Calculated properties

H2O adsorbed on Ni(111) was studied in rev-vdW-DF2, where its shortest bond from adsorbate O to surface Ni equals 2.13 Å and its O-H bond length within the adsorbate equals 0.98 Å.